Computed values

Within DD-r2SCAN, interstitial N in beta-Si3N4 (P63/m) (in its lowest form at each charge) (remark: not checked against measurements) is found to have a relaxation volume (charge -1, Fermi level at the valence band top) of 7.3 Å³, a relaxation volume (charge -1, Fermi level at the conduction band bottom) of 5.1 Å³, a slope of the formation energy with tensile biaxial strain in the (001) plane (charge -1, Fermi level at the valence band top) of -180 meV/%, a slope of the formation energy with tensile strain under uniaxial stress along [100] (charge -1, Fermi level at the valence band top, minimum over orientations) of -210 meV/% and a slope of the formation energy with tensile strain under uniaxial stress along [100] (charge -1, Fermi level at the valence band top, maximum over orientations) of 62 meV/%.

Within r2SCAN on HSE06 geometries, a pair made of a lattice vacancy and interstitial hydrogen (V<sub>Si</sub>–H<sub>i</sub>) in Si-I (defect charge -1, total spin 1, approximate point group C3v) (remark: the ground state is unsure) is found to have a net spin on all the H atoms of 0.09 electrons and a net spin on all the Si atoms of 1.91 electrons.

Within scalar-relativistic r2SCAN, an isolated Y⁰–La⁰ atom pair (lowest-energy electronic state found) is found to have a highest occupied orbital energy (0.8 Å apart) of -3.36 eV, a highest occupied orbital energy (0.9 Å apart) of -2.66 eV, a highest occupied orbital energy (1 Å apart) of -3.36 eV, a highest occupied orbital energy (1.1 Å apart) of -3.31 eV, a highest occupied orbital energy (1.2 Å apart) of -3.84 eV and a highest occupied orbital energy (1.3 Å apart) of -3.55 eV.

single Ni atom on freestanding pristine monolayer GaS (adsorbed state, relaxed) was studied in r2SCAN+rVV10 (remark: this method missed its lab check), where its distance from the sheet's mid-plane equals 2.19 Å.

Within HSE06 ΔSCF on r2SCAN geometries, a pair made of boron on the carbon site and phosphorus on the silicon site (BC–PSi) in 4H-SiC (4H polytype, charge 0, on the C site with 4 Si at 1.89 Å and the Si site with 4 C at 1.88 to 1.89 Å, atom: P with 3 C at 1.84 Å and 1 B at 1.85 Å, part of the defect) (remark: such values missed their lab check, which had only other elements) is found to have a core-level P 2p binding-energy shift (relative to P on Si's site at charge +1) of -1.27 eV.

Within HSE, oxygen interstitial near the heterointerface of an amorphous SiO<sub>2</sub> film on amorphous InGaZnO<sub>4</sub> (distance to interface 2 = 3.0 Å, in a-InGaZnO<sub>4</sub>, local coordination 1 In + 1 O at q = +1, 3 In at q = -2) (remark: one site in one model) is found to have a net spin moment (charge state -1) of 1 μB, a length of the O atom's shortest bond, to In (charge state -1) of 2.155 Å, an intrinsic atomic orbital (IAO) charge of the O atom (charge state -1) of -0.53 e and a largest Hirshfeld spin of one atom, on O (charge state -1) of 0.75 μB.

An In atom (with a share of the trapped electrons; neighbours O at 2.15, 2.17, 2.17, 2.21 and 2.38 Å; nearest metal Ga at 2.53 Å; 4.04 Å from the defect) at interstitial H (charge -1; as a hydroxyl; nearest metals Ga at 2.4 Å, Ga at 2.4 Å, Zn at 2.5 Å, In at 3.1 Å and In at 3.2 Å) in InGaZnO<sub>4</sub> quenched into the amorphous state at 3 K ps⁻¹ was studied in LAK on r2SCAN geometries (remark: such values missed their lab check, which had only other elements; a learned potential made the glass; metals trap two of the electrons, and in HSE06 such forms are almost never as stable as charge +1; includes a lasting rearrangement of the glass; the sign means little, as η is near 1), where its quadrupole coupling C_Q of ¹¹⁵In equals -298 MHz and its field-gradient asymmetry η equals 0.94.

Within scalar-relativistic ωB97M-V, an isolated N⁰–Hf⁰ atom pair (state: lowest found, energy reference: free atoms) (remark: not checked against measurements; lacks spin-orbit coupling, which matters here) is found to have an interaction energy (1.4 Å apart) of -1.512 eV and an interaction energy (1.5 Å apart) of -3.838 eV.